Task: estimate the LC-ωPBE-D3(BJ)/SMD//B3LYP-D4 with no outer waters result for the reaction [TaO(OH)₄(H₂O)]⁻(aq) + C₄H₆O₅(aq) ⇌ [Ta(C₄H₃O₅)(OH)₃]⁻(aq) + 3 H₂O (ligand, in any protonation state: L-malate) (remark: not checked against measurements, and ωB97M-V/SMD's mean absolute error on binding constants is 9.3 log units).
Answer: log10 of the equilibrium constant at 25 °C 19.7

Q: What does RPBE on r2SCAN geometries give for the recoil ejection of H from the surface of H-covered Si(111) (one H on each first-layer Si) after incorporating 0.9 HCl units per nm² of surface (1.15 nm² slab at 0 K, outermost H launched along the outward normal, 1 bond to substrate Si) (remark: the same calculation in r2SCAN missed its lab check on differences between elements' cohesive energies)?
A: The frozen-atom removal energy (to take neutral H far away with every atom frozen) is 3.31 eV.

Q: What does HSE06 ΔSCF on r2SCAN+rVV10 geometries give for an N atom (in C5H15N2Sn; bonded to 2 C and Sn, and to Zn of the surface) of the adsorbed product of the step O-H* + SnMe(NMe2)3 → O-SnMe(NMe2)2* + HNMe2 on hydroxylated (0001) slab of wurtzite ZnO (bridging OH: 5.6 nm⁻²) (surface coverage 0.92 nm⁻²) (remark: its lab check passed, but had no case like this; the slab has an unscreened polarization field; the slab's own field lowers the top's lines by roughly 0.2 eV against the substrate's; the product may have lower forms)?
A: The core-level N 1s binding energy (from the vacuum level of the adsorbate-free surface, calibrated to one measured line) is 401.48 eV.

Q: What does HSE06 on r2SCAN+rVV10 geometries give for non-polar orthorhombic (Pbcn) Hf0.5Zr0.5O2 with Se on 3.12% of the anion sites (stress-free, one quasi-random Hf16Zr16O62Se2 cell) (remark: not checked against measurements)?
A: The energy relative to the polar Pca21 phase is -29.9 meV per formula unit.

Task: estimate the ωB97X-D3(BJ) result for gaseous RhH(SiH2Cl)Cl(PF3)3.
Answer: dipole moment 2.37 D

Q: What does B2GP-PLYP-D3(BJ)//ωB97X-D3(BJ) give for the gas-phase dissociative ionization e⁻ + MoCl(NCMe)2 → Mo(NCMe)2⁺ (rearranged) + Cl + 2 e⁻ (NCMe: acetonitrile) (remark: not checked against measurements)?
A: The thermochemical threshold energy at 0 K is 10.10 eV.

Task: estimate the r2SCAN+rVV10 result for the etch step SOCl2(g) → Cl (on 1 Zn) + SOCl (on 1 S) (SOCl2 breaking its S-Cl bond) on bare cubic zinc-blende ZnS(110) (surface area of 1.22 nm² per cell).
Answer: zero-point correction to the adsorption energy before reaction 0.02 eV and zero-point correction to the reaction energy (from the separated reactants to the product) 0.01 eV

Task: estimate the DD-PBE0 on HSE06 geometries result for Mg on Hf's site next to interstitial H in HfZrO4 (space group Pc) (polar orthorhombic phase, Hf and Zr in alternate (001) planes, charge 0, spin 1/2, about C1 symmetry) (remark: this charge is never the stable one).
Answer: net spin on all the H atoms 0.00 electrons, net spin on all the Hf atoms -0.01 electrons, net spin on all the Mg atoms -0.01 electrons, net spin on all the O atoms 1.03 electrons and net spin on all the Zr atoms -0.02 electrons

Task: estimate the PBEsol ΔSCF on r2SCAN+rVV10 geometries result for a C atom (bonded to 2 O, and to O of the surface) of intact adsorbed CO2 on hydroxylated (001) face of monoclinic-phase HfO₂ bearing 7.6 bridging OH groups per square nanometer (surface coverage 0.95 nm⁻²) (remark: its lab check passed, but had no case like this; a bond of the surface opens).
Answer: core-level C 1s binding energy (from the vacuum level of the adsorbate-free surface, calibrated to one measured line) 294.05 eV

Task: estimate the r2SCAN+rVV10 result for the band of the skeletal bend at N bonded to two C and two Ir (mixed with the rock of CH3 bonded to N; the highest in wavenumber of 3 such; one mode per cell) at the reacting site after the step Hf(NMe2)4 → Hf(NMe2)3* + NMe2* on pristine Ir(111) (in-plane cell area of 1.0 nm²) (remark: not checked against measurements; the product may have lower forms).
Answer: infrared intensity (per cell, field normal to the surface) 0.0 km/mol

Q: What does r2SCAN molecular dynamics give for a struck O lattice atom in IGZO (InGaZnO₄) (layered Ga/Zn-ordered structure (b < a < c), PKA bonded to 2 Ga and 2 Zn, 182-atom supercell at 0 K, recoil along [0.73 1 0.09], 38° from aiming at a bonded neighbour, passing 0.5 Å from the O atom 3.2 Å ahead) (remark: this method missed its lab check in oxides; may be off, as a trajectory didn't conserve energy well; may depend on the k-points and the cell's size; from the kinematics of one head-on collision with a free atom)?
A: The minimum Xe ion energy to give the threshold recoil (for any lasting damage) is 38.7 eV and the minimum electron energy to give the threshold recoil (for any lasting damage) is 99.7 keV.

Task: estimate the DFT (PBEsol) result for the band of the Si-O stretch of OH bonded to Hf and Si (one mode per cell) at the reacting site after the step O-HfCl3* + glycol → O-HfCl2(OCH2CH2OH)* + HCl (earlier: HfCl4 binds at O-H and loses Cl as HCl) on hydroxylated (101) face of α-cristobalite SiO₂ with 4.9 OH nm⁻² present as single silanols (in-plane cell area of 1.6 nm²) (remark: not checked against measurements; another conformer than in r2SCAN+rVV10; the product may have lower forms).
Answer: infrared intensity (per cell, field normal to the surface) 44 km/mol

Task: estimate the PBEsol on r2SCAN+rVV10 geometries result for an unsupported 6-cation-layer (001) slab cleaved from ferroelectric o-Hf₀.₅Zr₀.₅O₂ (Pca21) (polar axis c, Hf and Zr in alternating planes, 1×2 cell, with 2 OH⁻ on the positive face and 2 H⁺ on the negative face, doped with 2 Ga for Hf and 1 O vacancy per 53 Å² cell, dopants in the outermost cation layer at the positive face) (remark: the same calculation in r2SCAN+rVV10 missed its lab check; the doped film is only metastable with the dopants in the middle; includes a lasting rearrangement of the host with the dopants in the middle; includes a rearrangement of a face with the dopants in the middle).
Answer: segregation energy from the film's middle (negative if favorable) -0.528 eV per Ga

Q: What does r2SCAN+rVV10 give for a wurtzite-phase Al₀.₆₇Sc₀.₃₃N(0001) layer between two molybdenum (110) contacts held at the same potential (8 cation planes thick, ordered alloy with zigzag chains of the rarer cation, bcc Mo strained to fit the film, abrupt single-domain model, polarized from bottom to top, with one N vacancy in the layer of cation plane 7 from the bottom, one per 83 Å², neutral cell) (remark: not checked against measurements)?
A: The number of electrons that the defect gives the bottom electrode's own atoms (Bader) is 0.10 and the number of electrons that the defect gives the top electrode's own atoms (Bader) is 0.07.

Q: What does HSE06-D3(BJ) give for the band of the Al-N stretch of NH2 bonded to Al (mixed with the motion of the slab's own bonds; the lower in wavenumber of 2 such; 5 modes per cell) at the reacting site before the step N-H* + HfCl4 → N-HfCl3* + HCl on AlN(10-10) with NH₂ and H coadsorbed one per site on all first-layer Al and N atoms respectively (in-plane cell area of 0.9 nm²)?
A: The mean length of the stretching bonds is 1.828 Å.

Task: estimate the r2SCAN molecular dynamics result for one impact of a neutral 5 eV Cl atom on restructured bare β-Si₃N₄(0001) surface (projectile launched perpendicular to the surface, aimed to miss nitrogen 0.8 Å deep by 1.78 Å and silicon 1.9 Å deep by 0.46 Å, 0 K substrate, depths taken from the highest host atom, negative above it) (remark: the total energy wasn't well conserved; one trajectory, not a mean).
Answer: kinetic energy of the slab (at 1.3 fs) 0.00 eV, kinetic energy of the slab (at 12.9 fs) 0.03 eV, kinetic energy of the slab (at 24.1 fs) 0.11 eV, kinetic energy of the slab (at 35.8 fs) 0.36 eV, kinetic energy of the slab (at 47.1 fs) 1.26 eV and kinetic energy of the slab (at 61.1 fs) 1.89 eV

Q: What does transition-state theory with Eckart tunneling on r2SCAN-D4//ωB97X-D3(BJ) give for the gas-phase protolysis W((CH3)3CN)2(N(CH3)2)2 + CH3OH → W((CH3)3CN)2(N(CH3)2)(CH3O) + HN(CH3)2 (remark: the same calculation in ωB97M-V missed its lab check on rates)?
A: The log10 of the rate constant in cm³ molecule⁻¹ s⁻¹ (100 °C, high-pressure limit) is -15.9, the log10 of the rate constant in cm³ molecule⁻¹ s⁻¹ (200 °C, high-pressure limit) is -15.9, the log10 of the rate constant in cm³ molecule⁻¹ s⁻¹ (300 °C, high-pressure limit) is -15.7 and the log10 of the rate constant in cm³ molecule⁻¹ s⁻¹ (400 °C, high-pressure limit) is -15.6.

Task: estimate the PBEsol (partly with r2SCAN force constants) + T-matrix and Boltzmann transport result for P on O's site in alpha-Ga2O3 (space group R-3c) (charge +5, P relaxed off the site, like an interstitial beside a vacancy, no free-carrier scattering, 1e20 defects/cm³, averaged over directions) (remark: the same calculation in r2SCAN missed its lab check on dopants that give free carriers; the defect's scattering is probably a little low).
Answer: lattice thermal conductivity at 200 K 12.9 W/(m K), lattice thermal conductivity at 400 K 7.50 W/(m K) and lattice thermal conductivity at 600 K 5.50 W/(m K)

Q: What does r2SCAN meta-GGA give for an O atom (bonded to 2 In and 1 Ga; 2.53 Å from the defect) at an O vacancy holding one H (charge +1; as H on metal; the missing O was bonded to 2 In and 1 Ga; nearest metals Ga at 1.8 Å, In at 2.1 Å, In at 2.6 Å, In at 3.2 Å and In at 3.7 Å) in a-InGaZnO (In:Ga:Zn = 3:1:1) (remark: such values missed their lab check; a learned potential made the glass)?
A: The quadrupole coupling C_Q of ¹⁷O is 4.42 MHz and the field-gradient asymmetry η is 0.23.

Task: estimate the RPBE result for Ag(111)-supported Pd2 cluster (lowest total energy among the structures sampled, no cluster-surface reaction) (remark: the same calculation in r2SCAN+rVV10 missed its lab check; this method wrongly makes the bulk metal magnetic).
Answer: energy per atom relative to the bulk metal 0.87 eV

Task: estimate the HISS result for Cu_Y in cubic yttrium oxide (at the Y site with 6 O neighbors (average distance 2.28 Å), spin moment 2 μB in the +2 charge state and 1 μB in the +1 charge state) (remark: the same atoms are lower as another defect; such values missed their lab check).
Answer: relaxation energy (charge +2, from the geometry of charge +1) 1.34 eV, Huang Rhys factor (charge +2, from the geometry of charge +1) 34, effective phonon energy (charge +2, along the +2/+1 configuration coordinate) 34 meV, relaxation energy (charge +1, from the geometry of charge +2) 1.35 eV, Huang Rhys factor (charge +1, from the geometry of charge +2) 33 and effective phonon energy (charge +1, along the +2/+1 configuration coordinate) 37 meV

Q: What does rev-vdW-DF2//r2SCAN+rVV10 give for the reaction HF(g) → HF(surface, split or whole) on H-terminated 4H-SiC(000-1) (one H per top C atom) after adsorption of 3.1 HF per nm² (surface area of 0.98 nm² per cell) (remark: r2SCAN+rVV10 missed its lab check on metals; a rebuilt layer, which a real surface needn't reach; on the hexagonally stacked one of this polytype's two terraces)?
A: The mean reaction energy (from zero up to this coverage) is -1.17 eV and the mean reaction energy (from 2.0 per nm² up to this coverage) is -1.93 eV.

Q: What does r2SCAN meta-GGA give for an additional zirconium atom in the amorphous Ta₄N matrix (inserted into the largest voids, then relaxed, average over sites) (remark: this method missed its lab check; a learned potential made the glass; single hops understate the barrier to diffusion)?
A: The barrier of the easiest single hop is 2.44 eV and the solution energy at the easiest hop's saddle (against bulk Zr) is 2.75 eV.

Q: What does HSE06 on r2SCAN geometries give for an H atom (neighbours Zn at 1.64 Å (which has 3 O), Zn at 1.73 Å (4 O); nearest O at 2.61 and 2.74 Å) at an O vacancy holding one H (charge -1; as H on metal; the missing O was bonded to 2 In and 2 Zn; nearest metals In at 1.6 Å, In at 2.0 Å, Zn at 2.1 Å, Zn at 3.2 Å and Zn at 3.5 Å) in a-InGaZnO (In:Ga:Zn = 5:1:3) (remark: such values missed their lab check, which had only other elements; a learned potential made the glass; metals trap two of the electrons, and in HSE06 such forms are almost never as stable as charge +1)?
A: The quadrupole coupling C_Q of ²H is 0.068 MHz and the field-gradient asymmetry η is 0.37.